Computed values

* InRu$_{2}$Nb (space group No. 225): optPBE-vdW theoretical band gap 0.0 eV
* CoHf$_{4}$P (space group No. 124): SOGGA theoretical band gap 0.0 eV
* (100)-oriented WV$_{2}$TiN$_{2}$ surface (space group No. 44), film thickness 3.9 Å: r2SCAN+SOC work function 3.4 eV
* AlNiPdHf (space group No. 186), $\mathrm{Va_{Ni}}^{×}$, 32 atoms per supercell, pure elements as reference: HSE (remark: doubtful: it includes the strain energy of another functional's geometry) formation energy 2.2 eV
* (101)-oriented CuSr$_{2}$ surface (space group No. 140), film thickness 7.7 Å: GGA-PBEsol density of states within about 0.2 eV of the Fermi level 0.705 states/eV per atom
* MnLiTl$_{2}$H$_{6}$ (space group No. 164): r²SCAN shear modulus (Hill average) 7.79 GPa, Young's modulus (Hill average) 20.71 GPa, elastic constant C11 30.07 GPa, elastic constant C12 15.07 GPa, elastic constant C13 8.09 GPa, elastic constant C33 64.29 GPa
* Sr4IrPt3Si4 (space group I-42m): PET-MAD-S 1.6 (machine-learned potential) shear modulus (Hill average) 14.88 GPa, Young's modulus (Hill average) 36.62 GPa, highest zone-centre vibration of the computed cell 363.8 cm⁻¹, Poisson's ratio (Hill average) 0.230, longitudinal speed of sound in a polycrystal 2.544 km/s, transverse speed of sound in a polycrystal 1.506 km/s
* Cu$_{2}$TaTi$_{3}$ (space group No. 123): HSE (remark: doubtful: this method may have relaxed the cell to another structure than the given one) volume 16 Å³ per atom
* (110)-oriented AlCuNiNb surface (space group No. 216), film thickness 6.3 Å: MGGAC density of states within about 0.2 eV of the Fermi level 0.578 states/eV per atom
* (001)-oriented HfBaSe$_{3}$ surface (space group No. 63), film thickness 5.2 Å: HISS ionization potential 5.5 eV
* Fe2Pd5 (space group C2/c), (001) surface, 10.5 Å film: PET-OMat-S (machine-learned potential) surface energy 1.7 J/m²
* Ni$_{3}$CoW$_{3}$NbGe$_{4}$ (space group No. 6): GGA-PBEsol formation energy -0.2 eV per atom
* GaZn$_{3}$Ni$_{4}$ (space group No. 51), $\mathrm{Va_{Ga}}^{×}$, cell size N$_{atoms}$ = 32: r²SCAN density of states within about 0.4 eV of the Fermi level 0.449 states/eV per atom
* RhLaSr$_{2}$ (space group No. 160): HSE (remark: doubtful: it includes the strain energy of another functional's geometry) formation energy -0.4 eV per atom
* (11-20)-oriented Ni$_{2}$Pt$_{2}$CoSi$_{4}$ surface (space group No. 156), film thickness 3.9 Å: vdW-DF2 (remark: doubtful: it includes the strain energy of another functional's geometry) surface energy 1.0 J/m²
* (100)-oriented Ag$_{2}$PtY surface (space group No. 139), film thickness 8.0 Å: HSE density of states within about 0.2 eV of the Fermi level 0.397 states/eV per atom
* Au$_{5}$Ni, (100) thin film, t$_{film}$ ≈ 13 Å, surface ∥ parent {100}_tet, Zn replacing the outermost Au: HSE theoretical band gap 0.0 eV
* Pt$_{2}$RuO$_{6}$ (space group No. 162): rVV10 net magnetic moment 0.2 μB per atom
* Cd$_{2}$MgSe$_{3}$ (space group No. 44), $\mathrm{Va_{Cd}}^{×}$, cell size N$_{atoms}$ = 30: HSE theoretical widest gap near the Fermi level 1.691 eV, largest spin moment on one atom 0.368 μB
* ordered Zr$_{2.5}$Ti$_{0.5}$Zn$_{2}$ (space group No. 123): PET-OMAD-S (machine-learned potential) (remark: doubtful: it relaxed to a cell whose proportions differ from the given one's by over 8%) elastic constant C44 66.97 GPa, Poisson's ratio (Hill average) 0.385, longitudinal speed of sound in a polycrystal 4.417 km/s, transverse speed of sound in a polycrystal 1.909 km/s, elastic Debye temperature 243.9 K
* MnGaSi (space group I4/mmm), (110) surface, 8.3 Å film: PET-OMat-S (machine-learned potential) surface energy 1.5 J/m²
* Gd$_{6}$AsO$_{8}$ (space group No. 8), dopants on mutually distant sites: GGA-PBEsol (remark: doubtful: the cells may differ in a second way, such as a distortion that only some of them made, so their differences needn't come from the stated change) interaction energy of the pair (negative for attraction) -4.721 eV
* Sn$_{4}$Rh (space group No. 68): GGA-PBEsol density of states within about 0.2 eV of the Fermi level 0.394 states/eV per atom
* (001)-oriented IrSbTe surface (space group No. 198), film thickness 9.6 Å: N12-SX electron affinity 4.2 eV